Calculations on monoclinic MgPtZn₃ (P2₁/m) with r²SCAN yield a stiffness matrix element C46 of -11.5 GPa.